| Crystal | Symmetry | System | Functional | Lattice constant a [Å] | Lattice constant b [Å] | Lattice constant c [Å] | Density [g/cm³] | Mean distance to the nearest neighbour [Å] | Shortest distance from Te to its first shell of neighbours [Å] |
|---|---|---|---|---|---|---|---|---|---|
| Mn2Cd4Se3Te3 | #6 | (001) plane strained biaxially by -2.4% | DFT (PBE) | 7.558 | 4.377 | 11.11 | 5.328 | 2.655 | 2.710 |